DFT results

We ran r2SCAN+D3(BJ) on AgAlGeSe4 in I-4 and found that its directional harmonic mean hole mass ⟨1/m_h*⟩⁻¹ is 1.159 m_e.